Simulation summary

compound & space group & system & method & remark & γ$_{surf}$ [J m⁻²] \\
\hline
Al$_{5}$La$_{3}$O$_{12}$ garnet(100) & - & - & DFT-r2SCAN & - & 1.39 \\
barium phosphate(0001) & R-3m & - & r²SCAN+rVV10 & - & 0.60 \\
zirconium antimonide Zr$_{3}$Sb & I-4 & (100) facet & DFT-r2SCAN & - & 1.64 \\
scandium vanadium oxide ScV$_{3}$O$_{9}$ & P2$_{1}$/m & (10-2) facet & DFT-r2SCAN & - & 0.48 \\
NaNbO2 & P63/mmc & (10-10) surface & DFT-r2SCAN & - & 1.62 \\
molybdenum silicide Mo$_{2}$Si & I4/mcm & (321) facet & DFT-r2SCAN & - & 2.68 \\
Rh6PrGe4 (50-52) & P-6m2 & - & DFT-r2SCAN & - & 1.75 \\
gadolinium palladium silicide GdPdSi$_{3}$ & I4mm & (101) facet & r²SCAN+rVV10 & - & 1.43 \\
titanium platinum silicide TiPtSi & Pnma & (112) facet & DFT-r2SCAN & - & 2.00 \\
Cs$_{3}$GeTe$_{3}$(11-1) & C2/c & - & DFT-r2SCAN & - & 0.18 \\
SrCo$_{2}$In$_{9}$ intermetallic & P6/mmm & (10-11) facet, nonmagnetic calculation & DFT-PBEsol & - & 0.80 \\
tantalum cobalt boride Ta$_{2}$Co$_{6}$B & Fm-3m & (211) facet & DFT-r2SCAN & - & 2.89 \\
RbGeIO6 & P312 & (0001) surface & DFT-r2SCAN & - & 0.39 \\
gallium aluminum oxide Ga$_{4}$Al$_{2}$O$_{9}$ & P-3c1 & (0001) facet & DFT-r2SCAN & - & 1.20 \\
MgBe2Se3 & Cc & (22-1) surface & DFT-r2SCAN & - & 0.66 \\
HfCu & Cmcm & (111) surface & r²SCAN+rVV10 & - & 2.05 \\
scandium rhodium germanide ScRh$_{6}$Ge$_{4}$ & P-6m2 & (11-21) facet & DFT-r2SCAN & - & 1.75 \\
Co$_{2}$Ge$_{3}$O$_{8}$(102) & Pmn2$_{1}$ & - & DFT-r2SCAN & may be polar & 1.23 \\
calcium cadmium tin arsenide CaCdSn$_{2}$As$_{4}$ & I-4 & (213) facet & r²SCAN+rVV10 & - & 0.63 \\
cadmium indium tin arsenide CdIn$_{2}$SnAs$_{4}$ & I-42m & (110) facet & DFT-r2SCAN & - & 0.57 \\
iron boride Fe$_{5}$B$_{2}$ & C2/c & (11-1) facet & DFT-r2SCAN & - & 2.51 \\
Mg3MoN4 & Pmn21 & (110) surface & DFT-r2SCAN & - & 1.28 \\
AsIO$_{5}$(11-2) & C2/c & - & DFT-r2SCAN & - & 0.16 \\
lithium silver sulfide Li$_{3}$AgS$_{2}$ & Ibam & (112) facet & DFT-r2SCAN & - & 0.58 \\